Calculated properties

Cd12S10TeSe [P1] by LDA (remark: doubtful: it includes the strain energy of another functional's geometry) => mixing energy relative to Cd6S5Se and Cd6S5Te in the Cm structure -0.059 meV/atom